Calculated properties

When a shorted capacitor of tetragonal (P4mm) PbTiO3 (001) between IrO2-ended SrIrO3(001) electrodes (17 cation planes thick, ending in PbO, cubic perovskite SrIrO3 strained to fit the film, abrupt single-domain model, at the interface that the polarization points toward) is calculated with r2SCAN+rVV10 (remark: not checked against measurements), the area-normalised count of contacts from film lead to electrode iridium is 26.6 per nm², the shortest Pb(film)–Ir(electrode) distance is 3.31 Å, the average Pb(film)–Ir(electrode) contact distance is 3.31 Å, the area-normalised count of contacts from film lead to electrode strontium is 6.6 per nm², the shortest Pb(film)–Sr(electrode) distance is 3.98 Å and the average Pb(film)–Sr(electrode) contact distance is 3.98 Å.